Relaxed structures from a DFT study of interstitial Ag in BiSbTe3 (P2/m)

They can include metastable forms and reference structures, such as a clean host or a free molecule. Learned potentials proposed many of the starting structures, and made any amorphous part.

A periodic cell (AgBi10Sb10Te30, charge +1), relaxed in r2SCAN+rVV10:
51
Lattice="-7.5259 8.6777 0.0044 5.0161 4.3389 10.3884 2.5098 8.6777 -10.3928" pbc="T T T"
Sb 1.254 10.832 -8.456
Bi -2.456 13.024 -8.354
Te 0.103 8.67 -6.718
Te 3.726 10.851 -6.707
Te 0.137 12.992 -6.723
Te -3.819 15.185 -6.699
Ag -2.479 17.35 -5.21
Te -1.17 6.498 -3.791
Te -1.182 10.856 -3.782
Te 2.438 8.694 -3.651
Te -5.095 13.022 -3.707
Te 2.415 13.041 -3.7
Te -1.17 15.183 -3.71
Bi -2.449 8.662 -2.068
Bi 5.007 13.009 -2.063
Sb 1.252 6.468 -1.984
Sb -6.266 10.815 -2.035
Sb 1.228 10.875 -1.977
Bi -2.51 12.986 -2.037
Sb 1.303 15.203 -1.959
Bi -2.471 17.36 -1.892
Te 0.038 4.323 -0.018
Te -3.713 6.49 -0.022
Te 0.023 8.677 -0.019
Te -3.739 10.844 -0.02
Te 3.761 10.872 -0.003
Te 0.013 13.026 -0.011
Te -3.745 15.18 0.001
Te 3.786 15.188 -0.014
Te 0.049 17.363 0.007
Sb -1.185 6.477 1.942
Bi -5.015 8.672 1.87
Sb 6.245 10.873 1.941
Bi 2.553 4.364 2.017
Bi 2.495 8.692 2.037
Sb -1.205 10.886 1.953
Sb -1.215 15.215 2.005
Bi 2.488 13.046 2.06
Te -2.394 8.656 3.618
Te 5.117 8.679 3.671
Te -2.386 13.009 3.684
Te 1.231 6.501 3.751
Te 1.217 10.852 3.764
Te 1.227 15.208 3.774
Te 3.834 6.482 6.584
Te -0.061 8.683 6.692
Te -3.662 10.85 6.667
Te -0.057 13.009 6.684
Bi 2.575 8.647 8.304
Sb -1.187 10.824 8.416
Te -2.509 13.011 10.359

A periodic cell (AgBi10Sb10Te30, charge -1), relaxed in r2SCAN+rVV10:
51
Lattice="-7.5259 8.6777 0.0044 5.0161 4.3389 10.3884 2.5098 8.6777 -10.3928" pbc="T T T"
Te 2.464 8.614 -10.28
Sb 1.278 10.871 -8.335
Bi -2.505 13.022 -8.298
Te 0.109 8.673 -6.625
Te 3.725 10.853 -6.572
Te 0.089 12.99 -6.625
Te -3.729 15.272 -6.618
Te -4.863 13.542 -3.778
Te -1.141 6.474 -3.666
Te -1.234 10.832 -3.681
Te -1.13 15.202 -3.684
Te -1.236 19.532 -3.677
Te 2.396 8.749 -3.569
Te 2.382 12.978 -3.58
Bi -2.49 8.63 -1.983
Bi -2.5 13.051 -1.962
Bi -2.481 17.345 -1.961
Sb 1.274 6.552 -1.88
Sb 1.207 10.86 -1.865
Bi 4.997 12.984 -1.931
Sb 1.229 15.163 -1.879
Ag -6.256 10.856 -0.95
Te -3.806 6.489 0.049
Te -0.057 4.394 0.107
Te -0.03 8.682 0.106
Te 3.754 10.816 0.089
Te -3.642 10.859 0.061
Te -0.003 13.029 0.109
Te -3.74 15.171 0.066
Te 3.781 15.187 0.084
Te -0.019 17.314 0.093
Bi 2.496 4.345 2.073
Sb -1.25 6.521 2.054
Bi -4.977 8.734 2.067
Bi 2.522 8.662 2.095
Sb -1.246 10.843 2.076
Sb 6.304 10.907 2.095
Bi 2.497 13.003 2.094
Sb -1.245 15.211 2.105
Te 1.117 6.477 3.785
Te 5.093 8.621 3.8
Te -2.437 8.702 3.78
Te 1.307 10.788 3.811
Te -2.463 12.976 3.751
Te 1.212 15.177 3.84
Te 3.384 6.459 6.545
Te 0.055 12.572 6.578
Te -0.116 8.662 6.805
Sb -1.236 15.213 6.776
Bi 2.499 8.657 8.446
Sb -1.27 10.8 8.491

A periodic cell (AgBi10Sb10Te30, atomic moments summing to 0.6 μB), relaxed in r2SCAN+rVV10:
51
Lattice="-7.5259 8.6777 0.0044 5.0161 4.3389 10.3884 2.5098 8.6777 -10.3928" pbc="T T T"
Te 2.498 8.64 -10.308
Sb 1.286 10.862 -8.337
Bi -2.504 13.024 -8.295
Te 0.116 8.669 -6.632
Te 0.089 12.984 -6.625
Te -3.757 15.241 -6.597
Te 3.724 10.856 -6.549
Te -1.146 6.488 -3.657
Te -1.234 10.828 -3.683
Te -4.862 13.54 -3.746
Te -1.141 15.192 -3.679
Te -1.232 19.521 -3.671
Te 2.397 8.733 -3.571
Te 2.396 12.989 -3.584
Bi -2.489 8.643 -1.965
Bi -2.489 17.333 -1.962
Sb 1.211 10.857 -1.881
Bi -2.464 13.031 -1.945
Bi 5.003 12.965 -1.907
Sb 1.243 15.159 -1.885
Sb 1.25 6.567 -1.847
Ag -6.232 10.866 -1.086
Te -0.026 4.369 0.084
Te -3.813 6.492 0.064
Te -0.029 8.671 0.095
Te -3.671 10.845 0.082
Te 3.746 10.816 0.089
Te -0.001 13.023 0.118
Te -3.748 15.175 0.082
Te 3.788 15.18 0.087
Te -0.02 17.315 0.091
Bi 2.481 4.347 2.08
Sb -1.268 6.524 2.069
Bi 2.497 8.647 2.094
Bi -4.984 8.742 2.113
Sb -1.219 10.86 2.096
Sb 6.299 10.892 2.065
Bi 2.52 13.007 2.102
Sb -1.241 15.202 2.092
Te 1.118 6.479 3.798
Te -2.431 8.688 3.793
Te 5.083 8.659 3.76
Te 1.296 10.806 3.838
Te -2.455 12.969 3.754
Te 1.224 15.176 3.837
Te 3.386 6.472 6.574
Te 0.034 12.598 6.615
Sb -1.244 15.24 6.577
Te -0.109 8.659 6.811
Bi 2.494 8.687 8.47
Sb -1.296 10.785 8.516

A periodic cell (AgBi10Sb10Te30, charge +1), relaxed in r2SCAN+rVV10:
51
Lattice="-7.5259 8.6777 0.0044 5.0161 4.3389 10.3884 2.5098 8.6777 -10.3928" pbc="T T T"
Sb 1.249 10.87 -8.361
Bi -2.519 13.048 -8.339
Te 0.076 8.673 -6.694
Te 0.094 13.011 -6.688
Te 3.705 10.853 -6.624
Te -3.817 15.206 -6.624
Te -1.196 6.501 -3.775
Te -1.204 10.828 -3.774
Te -1.214 15.177 -3.771
Te 2.43 8.678 -3.706
Te -5.108 13.021 -3.708
Te 2.407 13.029 -3.695
Te -1.26 19.524 -3.703
Bi -2.497 12.982 -2.06
Sb 1.262 6.479 -2.036
Bi -2.445 8.654 -2.016
Sb -6.328 10.848 -1.998
Sb 1.253 10.826 -2.02
Bi 4.989 13.036 -2.004
Sb 1.202 15.144 -1.986
Bi -2.514 17.304 -2.007
Te 0 4.335 -0.003
Te -3.766 6.515 0.004
Te 0.02 8.661 0
Te -3.761 10.841 -0.009
Te 3.762 10.845 -0.008
Te -0.005 13.006 -0.014
Te 7.502 13.029 -0.013
Te -3.748 15.16 -0.005
Te 3.748 15.207 -0.006
Te 0.002 17.362 0.005
Sb -1.243 10.842 1.831
Bi 2.458 4.327 2.001
Sb -1.2 6.497 1.986
Bi 2.536 8.65 1.988
Bi -5.084 8.702 2.009
Sb 6.269 10.863 2.008
Bi 2.515 13.065 1.995
Sb -1.198 15.227 1.978
Te -2.463 8.638 3.617
Te -2.436 13.024 3.609
Te 1.207 6.511 3.746
Te 5.117 8.66 3.682
Te 1.266 10.843 3.696
Te 1.216 15.191 3.764
Ag -1.253 10.831 5.166
Te 3.804 6.503 6.631
Te -0.076 8.672 6.777
Te -0.056 13.043 6.763
Bi 2.557 8.688 8.378
Sb -1.271 10.853 8.554

A periodic cell (AgBi10Sb10Te30, charge +1), relaxed in r2SCAN+rVV10:
51
Lattice="-7.5259 8.6777 0.0044 5.0161 4.3389 10.3884 2.5098 8.6777 -10.3928" pbc="T T T"
Sb 1.33 10.831 -8.588
Bi -2.485 13.016 -8.398
Te 0.096 8.646 -6.796
Te 0.141 13.016 -6.791
Te -3.75 15.196 -6.66
Ag 1.341 10.781 -5.244
Te -1.152 6.508 -3.791
Te -1.158 15.187 -3.775
Te -1.192 10.856 -3.725
Te -5.062 13.041 -3.707
Te 2.512 13.047 -3.651
Te 2.501 8.675 -3.619
Sb 1.259 6.468 -1.997
Bi -2.451 8.635 -2.03
Sb -6.21 10.828 -2.034
Bi -2.479 13.043 -2.019
Bi 5.137 12.999 -2.045
Sb 1.263 15.184 -2.03
Bi -2.392 17.374 -2.019
Sb 1.294 10.853 -1.845
Te 0.058 4.327 -0.033
Te -3.688 6.491 -0.025
Te -7.445 8.665 -0.02
Te 0.061 8.693 -0.013
Te -3.707 10.85 -0.02
Te 3.818 10.861 -0.017
Te 0.029 13.036 -0.023
Te -3.721 15.219 -0.015
Te 3.823 15.184 -0.033
Te 0.065 17.362 -0.011
Bi 2.581 4.398 1.977
Sb -1.146 6.54 1.972
Bi -4.931 8.65 1.971
Bi 2.551 8.716 2.03
Sb 6.388 10.838 1.959
Sb -1.199 10.865 1.997
Bi 2.494 13.047 1.988
Sb -1.2 15.22 2.015
Te 1.33 2.168 3.67
Te 1.279 6.516 3.745
Te -2.359 8.66 3.668
Te 5.167 8.681 3.676
Te 1.253 10.871 3.747
Te -2.372 13.021 3.684
Te 1.255 15.2 3.752
Te 3.874 6.496 6.592
Te -3.648 10.844 6.594
Te -0.033 8.682 6.657
Te -0.019 13.02 6.664
Bi 2.583 8.65 8.312
Sb -1.186 10.821 8.326

A periodic cell (AgBi20Sb20Te60, charge +1), relaxed in r2SCAN+rVV10:
101
Lattice="10.0357 4.3389 -10.3972 -2.5098 13.0166 10.3928 12.5419 4.3389 10.384" pbc="T T T"
Te 10.032 4.335 -10.386
Te 7.593 4.35 -6.684
Te 11.219 6.508 -6.633
Te 13.884 6.526 -3.764
Te 9.972 4.352 -3.701
Te 6.335 6.518 -3.748
Te 9.969 8.69 -3.679
Bi 5.025 4.339 -2.041
Sb 8.765 6.517 -1.992
Sb 16.3 6.556 -1.976
Bi 12.562 8.694 -2.039
Sb 8.812 10.857 -1.95
Te 3.75 2.161 -0.012
Te 7.523 4.338 -0.02
Te 3.751 6.496 0.001
Te 11.3 6.521 -0.01
Te 7.528 8.68 0.012
Te 15.059 8.693 -0.002
Te 11.301 10.856 0.004
Te 7.548 13.022 0.032
Sb 13.779 15.204 1.947
Bi 2.489 4.323 2.031
Bi 10.044 4.363 1.984
Sb 6.286 6.5 1.985
Sb 13.812 6.521 1.993
Bi 10.026 8.677 2.033
Sb 6.285 10.835 2.028
Sb 21.337 10.836 1.988
Sb 13.82 10.863 2.004
Bi 17.571 13.005 1.991
Sb 6.288 15.193 2.03
Bi 10.014 17.355 2.032
Bi 2.474 8.653 2.059
Bi 17.54 8.69 2.061
Bi 10.038 13.014 2.069
Te 5.081 4.327 3.672
Te 8.716 6.499 3.74
Te 5.078 8.665 3.693
Te 12.615 8.691 3.689
Te 5.083 13.018 3.71
Te 12.627 13.038 3.69
Te 20.135 13.016 3.68
Te 16.233 15.182 3.689
Te 12.615 17.361 3.672
Te 1.167 6.491 3.755
Te 16.233 6.517 3.769
Te 8.719 10.844 3.772
Te 16.245 10.871 3.758
Te 8.72 15.192 3.776
Te 3.831 6.508 6.623
Te 11.347 6.484 6.619
Te 3.82 10.841 6.608
Te 11.36 10.839 6.607
Te 3.822 15.189 6.612
Te 11.374 15.188 6.626
Te 7.457 4.339 6.696
Te -0.075 8.672 6.711
Te 7.458 8.667 6.676
Te 14.978 8.664 6.686
Te 7.458 13.015 6.675
Te 14.984 13.011 6.708
Te 18.887 15.17 6.691
Te 14.991 17.356 6.751
Bi 10.052 8.666 8.316
Bi 2.503 13.019 8.316
Bi 10.052 13.015 8.321
Bi 10.066 17.38 8.326
Bi 10.021 4.352 8.386
Sb 6.254 6.519 8.387
Sb 13.772 6.493 8.372
Bi 2.527 8.678 8.352
Sb -1.239 10.83 8.436
Sb 6.251 10.84 8.354
Sb 13.781 10.835 8.383
Bi 17.548 12.992 8.392
Sb 6.256 15.198 8.357
Sb 13.779 15.152 8.424
Bi 17.571 17.349 8.521
Te 8.778 6.509 10.387
Te 5.019 8.681 10.377
Te 12.534 8.662 10.378
Te 1.252 10.847 10.391
Te 8.783 10.833 10.354
Te 4.993 13.012 10.352
Te 12.537 13.007 10.376
Te 8.789 15.197 10.355
Te 16.294 15.175 10.414
Te 12.546 17.365 10.393
Te 16.299 19.54 10.415
Bi 7.512 13.023 12.248
Sb 3.729 15.178 12.335
Sb 11.305 15.221 12.344
Sb 11.293 10.799 12.351
Bi 15.031 17.357 12.448
Te 10.093 13.016 14.016
Te 6.196 15.201 14.079
Te 13.709 15.184 14.143
Te 10.099 17.361 14.061
Ag 7.528 13.015 15.583
Te 8.849 15.192 17.08
Te 12.456 17.334 17.078

A periodic cell (AgBi20Sb20Te60, charge -1), relaxed in r2SCAN+rVV10:
101
Lattice="10.0357 4.3389 -10.3972 -2.5098 13.0166 10.3928 12.5419 4.3389 10.384" pbc="T T T"
Te 7.596 4.372 -6.704
Te 11.272 6.591 -6.712
Te 10.162 4.792 -3.881
Te 6.338 6.522 -3.776
Te 13.911 6.517 -3.753
Te 9.962 8.75 -3.683
Bi 5.011 4.368 -2.036
Sb 16.308 6.508 -1.987
Sb 8.786 6.575 -2
Bi 12.566 8.691 -2.037
Sb 8.767 10.882 -1.987
Te 11.269 6.489 -0.064
Te 0.009 0.017 0.004
Te 3.776 2.183 -0.011
Te 7.498 4.412 0.009
Te 3.79 6.567 -0.014
Te 7.504 8.716 0
Te 15.041 8.661 -0.001
Te 18.812 10.846 0.004
Te 11.298 10.853 -0.016
Te 7.52 13.033 0.022
Te 15.039 12.981 0.031
Te 11.291 15.181 0.003
Sb 13.791 6.514 1.948
Bi 10.03 4.338 2.011
Bi 2.527 4.379 1.974
Sb 6.304 6.503 2.005
Bi 10.04 8.663 1.974
Bi 17.541 8.683 2.025
Sb 6.284 10.828 1.989
Sb 13.802 10.86 2.013
Sb 21.346 10.87 1.976
Bi 10.047 13.016 2.034
Bi 17.55 13.014 2.039
Sb 6.286 15.183 2.013
Sb 13.831 15.211 2.006
Bi 10.042 17.363 2.016
Bi 2.516 8.706 2.057
Te 5.097 4.34 3.674
Te 8.735 6.502 3.734
Te 16.152 6.514 3.695
Te 5.091 8.712 3.708
Te 12.595 8.652 3.669
Te 8.749 10.781 3.686
Te 5.093 13.048 3.695
Te 12.599 12.99 3.705
Te 20.149 13.037 3.682
Te 12.623 17.381 3.682
Te 1.208 6.521 3.752
Te 16.234 10.852 3.766
Te 8.733 15.203 3.759
Te 16.252 15.204 3.755
Te 3.349 15.2 6.416
Te 3.843 6.514 6.634
Te 11.362 6.495 6.637
Te 11.395 10.821 6.648
Te 3.856 10.857 6.648
Te 7.676 12.549 6.557
Te 11.35 15.169 6.622
Te 18.892 15.211 6.619
Te 7.468 4.331 6.703
Te 7.454 8.606 6.726
Te -0.057 8.693 6.708
Te 14.966 8.703 6.704
Te 14.986 13.026 6.68
Sb 6.273 15.18 6.679
Te 14.994 17.357 6.697
Bi 17.58 13.027 8.331
Bi 10.051 17.379 8.34
Bi 10.05 4.335 8.369
Sb 6.262 6.485 8.408
Sb 13.784 6.51 8.398
Bi 2.537 8.693 8.36
Bi 10.062 8.67 8.359
Sb -1.275 10.844 8.421
Sb 6.285 10.789 8.421
Sb 13.805 10.862 8.394
Bi 2.509 13.026 8.363
Bi 10.071 12.989 8.37
Sb 13.782 15.19 8.389
Bi 17.578 17.362 8.364
Ag 6.287 15.194 9.345
Te 12.552 8.696 10.377
Te 8.795 10.834 10.405
Te 4.996 12.946 10.412
Te 12.565 13.03 10.402
Te 8.876 15.18 10.418
Te 16.305 15.201 10.382
Te 12.553 17.349 10.377
Te 16.32 19.535 10.403
Sb 11.322 10.865 12.382
Bi 7.528 13.018 12.41
Sb 3.787 15.2 12.374
Sb 11.3 15.192 12.398
Bi 15.035 17.34 12.421
Te 10.103 13.024 14.081
Te 6.21 15.192 14.13
Te 10.089 17.359 14.066
Te 13.765 15.206 14.176
Te 8.848 15.187 17.03
Te 12.453 17.329 17.112

A periodic cell (AgBi10Sb10Te30, charge +1), relaxed in r2SCAN+rVV10 with forces of up to 0.12 eV/Å left:
51
Lattice="-7.5259 8.6777 0.0044 5.0161 4.3389 10.3884 2.5098 8.6777 -10.3928" pbc="T T T"
Sb 1.132 10.822 -8.565
Bi -2.526 13.082 -8.298
Te 0.119 12.973 -6.763
Te 0.069 8.688 -6.732
Te 3.533 10.866 -6.667
Te -3.818 15.218 -6.59
Te -1.209 6.51 -3.791
Te -1.212 10.849 -3.779
Te -1.267 15.19 -3.786
Te 2.41 8.688 -3.694
Te -5.106 13.026 -3.719
Te 2.413 13.046 -3.695
Te -1.185 19.509 -3.452
Sb 1.238 6.484 -2.056
Sb 1.178 15.186 -2.07
Bi -2.455 8.681 -2.024
Sb -6.26 10.812 -2.032
Sb 1.243 10.847 -2.018
Bi -2.509 12.979 -2.045
Bi 4.963 13.083 -1.948
Bi -2.575 17.264 -1.944
Te 0.014 4.304 -0.027
Te -3.708 6.511 0.034
Te 3.737 6.468 0.023
Te -7.488 8.673 -0.002
Te 0.029 8.676 -0.005
Te -3.753 10.833 -0.002
Te 3.758 10.848 0.003
Te -0.008 13.014 -0.017
Te 3.679 15.248 -0.018
Te 0.009 17.391 -0.002
Sb -1.163 6.415 1.87
Sb -1.188 15.286 1.867
Bi 2.493 4.334 2.045
Sb -1.183 10.838 1.953
Sb 6.275 10.875 1.998
Bi 2.477 13.036 2.037
Bi -5.022 8.679 2.05
Bi 2.527 8.688 2.053
Te -2.336 13.07 3.646
Te 1.224 6.502 3.745
Te -2.286 8.559 3.689
Te 5.142 8.67 3.667
Te 1.196 15.206 3.74
Te 1.229 10.857 3.758
Ag -3.809 10.792 4.229
Te 3.792 6.482 6.622
Te -0.093 8.703 6.69
Te -0.05 13.02 6.696
Bi 2.529 8.663 8.31
Sb -1.126 10.869 8.457

A periodic cell (AgBi10Sb10Te30, charge +1), relaxed in r2SCAN+rVV10:
51
Lattice="-7.5259 8.6777 0.0044 5.0161 4.3389 10.3884 2.5098 8.6777 -10.3928" pbc="T T T"
Sb 1.259 10.85 -8.454
Bi -2.412 12.93 -8.523
Te -0.083 8.671 -6.797
Te 0.106 12.983 -6.752
Te -3.667 15.027 -6.659
Ag 2.564 8.654 -6.026
Te -1.212 6.498 -3.793
Te -1.2 10.866 -3.771
Te -1.216 15.174 -3.821
Te -5.165 13.03 -3.73
Te 2.402 13.022 -3.696
Te 2.422 8.695 -3.357
Bi -2.488 8.666 -2.086
Bi -2.565 13.015 -2.12
Bi 5.059 12.958 -2.109
Sb 1.244 15.186 -2.069
Sb -6.301 10.807 -2.034
Bi -2.354 17.371 -2.044
Sb 1.174 6.41 -1.928
Sb 1.157 10.955 -1.894
Te 3.767 6.567 -0.054
Te 3.789 15.134 -0.076
Te -0.04 4.297 -0.005
Te -3.748 6.516 -0.045
Te -0.012 8.68 -0.016
Te -3.774 10.835 -0.04
Te 3.811 10.836 -0.014
Te -0.103 13.089 -0.036
Te 0.033 17.371 0.006
Bi 2.586 4.446 1.861
Bi 2.368 12.999 1.87
Sb -1.218 6.514 1.991
Bi -4.988 8.666 1.978
Bi 2.479 8.708 2.021
Sb 6.269 10.833 1.958
Sb -1.264 10.855 1.985
Sb -1.249 15.262 2.034
Te 1.291 2.301 3.665
Te 1.24 6.499 3.715
Te -2.415 8.667 3.66
Te 5.078 8.689 3.701
Te 1.19 10.872 3.724
Te -2.426 13.022 3.652
Te 1.239 15.189 3.684
Te 3.797 6.493 6.57
Te -0.09 8.693 6.647
Te -3.675 10.837 6.56
Te -0.088 13.039 6.658
Bi 2.519 8.647 8.279
Sb -1.23 10.849 8.366
Te -2.514 12.99 10.36

A periodic cell (AgBi10Sb10Te30, charge -1), relaxed in r2SCAN+rVV10:
51
Lattice="-7.5259 8.6777 0.0044 5.0161 4.3389 10.3884 2.5098 8.6777 -10.3928" pbc="T T T"
Sb 1.323 10.879 -8.481
Bi -2.525 12.991 -8.378
Te 0.52 8.693 -6.701
Te 0.1 12.952 -6.746
Te -3.768 15.183 -6.683
Te -1.184 6.569 -3.795
Te -1.182 15.142 -3.795
Te 2.467 8.744 -3.661
Te -1.168 10.857 -3.732
Te 2.416 13.006 -3.697
Te -5.143 13.117 -3.646
Bi 5.036 13.014 -2.062
Bi -2.485 17.351 -2.062
Sb 1.25 6.535 -1.974
Bi -2.504 8.653 -2.046
Sb -6.28 10.881 -2.004
Sb 1.258 10.856 -1.964
Bi -2.443 13.031 -2.011
Sb 1.222 15.145 -1.995
Te 0.002 4.39 -0.067
Te -3.807 10.854 -0.058
Te 3.825 15.246 -0.076
Te -3.774 6.505 -0.021
Te 3.768 6.545 -0.026
Te -0.044 8.706 0.017
Te 3.837 10.797 -0.041
Te 0.036 17.344 -0.042
Te -0.064 13.006 0.086
Ag 2.555 13.021 1.023
Sb -1.277 10.829 1.943
Sb 6.327 10.846 1.897
Bi 2.514 4.369 1.981
Sb -1.264 6.517 1.968
Bi -5.024 8.689 1.988
Bi 2.465 8.717 2.009
Sb -1.285 15.224 1.981
Te 1.254 2.224 3.705
Te 1.208 6.482 3.717
Te -2.5 8.609 3.667
Te 5.042 8.738 3.651
Te -2.432 13.038 3.66
Bi 2.51 13.011 3.768
Te 0.895 10.468 3.9
Te 0.966 15.569 3.941
Te 3.784 6.504 6.574
Te -3.717 10.856 6.588
Te -0.16 8.598 6.718
Te -0.103 13.048 6.693
Bi 2.517 8.647 8.289
Sb -1.289 10.833 8.385
Te -2.506 13.006 10.327

A periodic cell (AgBi10Sb10Te30, charge +1), relaxed in HSE06:
51
Lattice="-7.5259 8.6777 0.0044 5.0161 4.3389 10.3884 2.5098 8.6777 -10.3928" pbc="T T T"
Sb 1.254 10.834 -8.457
Bi -2.454 13.03 -8.362
Te 0.14 12.99 -6.755
Te 0.105 8.67 -6.747
Te -3.823 15.192 -6.723
Ag -2.479 17.351 -5.209
Te -1.163 6.496 -3.753
Te -1.18 10.85 -3.74
Te -5.097 13.015 -3.678
Te 2.415 13.045 -3.666
Te -1.163 15.185 -3.677
Te 2.441 8.69 -3.63
Bi -2.45 8.657 -2.055
Bi 5.007 13.003 -2.057
Sb 1.258 6.464 -1.985
Sb -6.263 10.81 -2.032
Sb 1.235 10.868 -1.98
Bi -2.508 12.991 -2.032
Sb 1.302 15.201 -1.961
Bi -2.472 17.356 -1.878
Te 0.032 4.33 -0.017
Te -3.721 6.487 -0.023
Te 0.023 8.676 -0.015
Te -3.735 10.849 -0.024
Te 3.766 10.868 -0.005
Te 0.014 13.022 -0.012
Te -3.744 15.182 0
Te 3.786 15.186 -0.015
Te 0.045 17.36 0.005
Sb -1.192 6.486 1.947
Bi -5.011 8.674 1.854
Sb 6.247 10.881 1.939
Bi 2.552 4.36 2.007
Bi 2.495 8.695 2.028
Sb -1.212 10.89 1.953
Bi 2.487 13.051 2.048
Sb -1.219 15.222 2.006
Te -2.393 8.663 3.599
Te 5.122 8.684 3.644
Te 1.21 2.167 3.652
Te 1.225 6.503 3.71
Te 1.209 10.857 3.724
Te -2.382 13.015 3.652
Te 1.222 15.21 3.736
Te 3.839 6.484 6.623
Te -0.059 8.683 6.719
Te -3.658 10.84 6.701
Te -0.061 13.008 6.714
Bi 2.575 8.642 8.314
Sb -1.188 10.813 8.418
Te -2.51 13.011 10.36

A periodic cell (AgBi10Sb10Te30, charge -1), relaxed in HSE06:
51
Lattice="-7.5259 8.6777 0.0044 5.0161 4.3389 10.3884 2.5098 8.6777 -10.3928" pbc="T T T"
Sb 1.275 10.884 -8.338
Bi -2.504 13.019 -8.306
Te 0.115 8.677 -6.658
Te 0.09 12.992 -6.655
Te 3.718 10.857 -6.61
Te -3.746 15.264 -6.648
Te -4.86 13.546 -3.777
Te -1.144 6.476 -3.629
Te -1.225 10.828 -3.648
Te -1.129 15.205 -3.65
Te -1.227 19.525 -3.642
Te 2.396 8.743 -3.541
Te 2.38 12.979 -3.55
Bi -2.49 8.623 -1.977
Bi -2.506 13.055 -1.956
Sb 1.288 6.548 -1.896
Sb 1.208 10.856 -1.87
Bi 5.002 12.986 -1.929
Sb 1.225 15.158 -1.876
Bi -2.479 17.344 -1.943
Ag -6.247 10.867 -0.948
Te -0.066 4.407 0.122
Te -3.81 6.485 0.051
Te -0.034 8.683 0.114
Te 3.752 10.817 0.089
Te -3.623 10.862 0.079
Te 7.468 12.942 0.113
Te 0 13.024 0.112
Te -3.738 15.168 0.069
Te 3.781 15.188 0.088
Te -0.022 17.305 0.096
Bi 2.504 4.347 2.07
Sb -1.244 6.535 2.06
Bi -4.986 8.729 2.063
Bi 2.526 8.677 2.088
Sb -1.245 10.853 2.085
Sb 6.301 10.918 2.089
Bi 2.491 13.008 2.085
Sb -1.249 15.216 2.103
Te -2.458 12.984 3.738
Te 1.122 6.481 3.753
Te 5.102 8.611 3.783
Te -2.448 8.709 3.756
Te 1.303 10.803 3.789
Te 1.197 15.174 3.812
Te 3.379 6.46 6.551
Te 0.063 12.551 6.576
Te -0.12 8.655 6.836
Sb -1.239 15.192 6.754
Bi 2.497 8.647 8.457
Sb -1.257 10.794 8.486

A periodic cell (AgBi10Sb10Te30, net moment 1 μB), relaxed in HSE06:
51
Lattice="-7.5259 8.6777 0.0044 5.0161 4.3389 10.3884 2.5098 8.6777 -10.3928" pbc="T T T"
Sb 1.256 10.833 -8.481
Bi -2.461 13.031 -8.362
Te 0.098 8.669 -6.769
Te 0.135 12.987 -6.772
Te -3.827 15.188 -6.737
Ag -2.478 17.35 -5.21
Te -1.17 6.496 -3.744
Te -1.187 10.856 -3.733
Te -5.092 13.017 -3.658
Te -1.17 15.185 -3.669
Te 2.439 8.69 -3.606
Te 2.419 13.047 -3.649
Bi -2.446 8.664 -2.053
Bi 5.014 13.003 -2.055
Sb 1.255 6.462 -1.978
Sb -6.266 10.811 -2.013
Sb 1.235 10.873 -1.969
Bi -2.503 12.994 -2.03
Sb 1.302 15.202 -1.936
Bi -2.467 17.355 -1.882
Te 0.035 4.328 -0.017
Te -3.71 6.489 -0.025
Te 0.023 8.675 -0.016
Te -3.736 10.846 -0.028
Te 3.754 10.865 -0.003
Te 0.012 13.025 -0.012
Te -3.744 15.183 0.003
Te 3.786 15.187 -0.014
Te 0.05 17.363 0.006
Sb -1.192 6.48 1.937
Bi -5.015 8.677 1.858
Sb -1.21 10.893 1.945
Sb 6.247 10.875 1.927
Bi 2.548 4.358 2.003
Bi 2.49 8.688 2.025
Bi 2.486 13.047 2.044
Sb -1.215 15.22 1.987
Te 1.218 2.168 3.643
Te -2.392 8.663 3.575
Te 5.117 8.674 3.624
Te -2.388 13.011 3.633
Te 1.232 6.497 3.703
Te 1.214 10.857 3.715
Te 1.227 15.214 3.724
Te 3.834 6.48 6.635
Te -0.054 8.685 6.742
Te -3.655 10.843 6.712
Te -0.057 13.017 6.733
Bi 2.576 8.647 8.317
Sb -1.189 10.821 8.432
Te -2.514 13.008 10.36

A periodic cell (AgBi10Sb10Te30, net moment 1 μB), relaxed in HSE06:
51
Lattice="-7.5259 8.6777 0.0044 5.0161 4.3389 10.3884 2.5098 8.6777 -10.3928" pbc="T T T"
Te 2.487 8.63 -10.301
Sb 1.281 10.872 -8.342
Bi -2.501 13.023 -8.303
Te 0.122 8.672 -6.661
Te 0.096 12.987 -6.654
Te 3.716 10.86 -6.588
Te -3.768 15.233 -6.63
Te -4.866 13.537 -3.736
Te -1.153 6.49 -3.617
Te -1.225 10.832 -3.649
Te 2.393 12.988 -3.556
Te -1.145 15.189 -3.644
Te -1.223 19.513 -3.636
Te 2.395 8.719 -3.541
Bi -2.48 8.644 -1.953
Sb 1.254 6.56 -1.854
Sb 1.217 10.853 -1.885
Bi -2.47 13.033 -1.93
Bi 5.006 12.963 -1.898
Sb 1.242 15.156 -1.888
Bi -2.488 17.331 -1.946
Ag -6.226 10.869 -1.107
Te -0.032 4.375 0.095
Te -3.814 6.487 0.066
Te 3.775 6.496 0.082
Te -0.023 8.673 0.104
Te -3.658 10.848 0.093
Te 3.746 10.821 0.092
Te 0 13.02 0.12
Te 3.785 15.18 0.088
Te -0.021 17.311 0.096
Bi 2.487 4.348 2.072
Sb -1.262 6.536 2.076
Bi -4.994 8.738 2.105
Bi 2.504 8.661 2.098
Sb -1.215 10.868 2.103
Sb 6.3 10.897 2.07
Bi 2.517 13.013 2.095
Sb -1.241 15.205 2.087
Te -2.446 12.981 3.741
Te 1.124 6.479 3.768
Te 5.096 8.641 3.751
Te -2.435 8.69 3.767
Te 1.287 10.821 3.816
Te 1.206 15.173 3.81
Sb -1.254 15.226 6.506
Te 3.377 6.473 6.585
Te 0.042 12.591 6.622
Te -0.115 8.66 6.836
Bi 2.487 8.685 8.486
Sb -1.29 10.779 8.517
